Cs$_2$MgH$_4$ in I4/mmm, uniaxially strained by +1.6% along [100] by DFT (PBEsol) -> energy relative to the unstrained cell 0.509 meV/atom, uniaxial stress, positive in tension 0.539 GPa
Ca$_3$AlO in Pm-3m, uniaxially strained by +0.5% along [110] by DFT (r2SCAN) (remark: doubtful: the k-mesh, or the interpolation on it, may be too coarse) -> energy relative to the unstrained cell 0.157 meV/atom, uniaxial stress, positive in tension 0.461 GPa
Ti$_2$WNi in Fm-3m, uniaxially strained by +1.5% along [001] by MACE-MPA-0 (machine-learned potential) -> energy relative to the unstrained cell 1.667 meV/atom, uniaxial stress, positive in tension 2.385 GPa
gray selenium, -2% equibiaxial strain in (0001) by r²SCAN+D3(BJ) -> energy relative to the unstrained cell 1.659 meV/atom, mean in-plane stress, positive in tension -0.432 GPa
CdHgSeTe in Pm, uniaxially strained by -1.6% along [001] by MACE-MPA-0 (machine-learned potential) -> energy relative to the unstrained cell 1.019 meV/atom, uniaxial stress, positive in tension -0.606 GPa
Cs2GeP2 in Ibam, -3.6% biaxial strain in the (100) plane, other dimensions held by r²SCAN+SOC -> energy relative to the unstrained cell 19.04 meV/atom, mean in-plane stress, positive in tension -2.647 GPa
Ca$_4$As$_2$BrI in R-3m, under +4.5% shear between [11-20] and [1-100] by r²SCAN+SOC -> energy relative to the unstrained cell 4.851 meV/atom, shear stress 1.163 GPa
hexagonal close-packed iridium, +3.6% biaxial (11-20) strain at constant perpendicular cell length by MEAM (force field) -> energy relative to the unstrained cell 90.70 meV/atom, mean in-plane stress, positive in tension 25.85 GPa